With HSE06 hybrid DFT, we obtain for the (010) surface of ordered Cs₀.₂K₀.₈H (C2/m, monoclinic) (film thickness 8.1 Å) a surface energy γ of 0.26 J m-2.
Calculations on an I substitutional on Se (I_Se) (site 1 of 2) in Ge₃Se₂Te (P3m1, trigonal) (1-in-8 replacement) with r2SCAN+rVV10 yield a calculated widest band gap in the vicinity of the Fermi level of 0.614 eV and a calculated HOMO-LUMO energy gap ΔEHL of 0.000 eV.
Calculations on a neutral Li interstitial in TeSO4 (Cc) (24-atom cell) with DFT (PBEsol) yield a cell spin magnetic moment of 1 μ_B.
Calculations on the (100) surface of Ni₃Si (I4/mmm, tetragonal) (film thickness 8.7 Å) with HSE06 hybrid DFT yield a work function Φ of 4.65 eV.
Calculations on a Ge substitutional on Ti (Ge_Ti) in Ti₃AlC (Pm3̄m, cubic) (1-in-24 replacement) with AM05 (remark: doubtful: it includes the strain energy of another functional's geometry) yield a substitution energy E_sub of 2.77 eV.
Calculations on ordered BiI₂.₅Br₀.₅ (P1, triclinic) with HSE06+D3(BJ) yield a ΔEf of -0.86 eV/atom.
Calculations on La₄PtPd₃ (Pmm2, orthorhombic) with SOGGA yield a volume per atom of 24.1 Å3/atom.
Calculations on FeCuO₃ (R3̄, rhombohedral) with LDA+U (remark: not the ground state) yield a magnetization M of 0.60 μB per atom.
Measurements on Al2O3 (phase not stated) find a band gap of 8.7 eV (approximate value). Calculations on Al2O3 (Pbcn) with HISS yield a calculated widest band gap in the vicinity of the Fermi level of 9.057 eV and a calculated HOMO-LUMO energy gap ΔEHL of 9.057 eV.
Calculations on the neutral Te vacancy (V_Te) in a sheet of RhTeBr (36 atoms per supercell) with HSE06 hybrid DFT (remark: doubtful: the moment doesn't fit the electron count, so bands are partly filled on this k-mesh) yield a calculated HOMO-LUMO energy gap ΔEHL of 0.000 eV, a cell spin magnetic moment of 1 μ_B and a largest on-site spin moment of 0.573 μ_B.
Calculations on the (010) surface of MnCu₂Zn₆ (C2/m, monoclinic) (film thickness 7.6 Å) with HSE06 hybrid DFT (remark: not the ground state) yield a magnetization M of 0.44 μB per atom.
With MACE-MPA-0 (machine-learned potential), we obtain for Mg₂SbPO₆ (Cmcm, orthorhombic) a bulk modulus B of 80 GPa.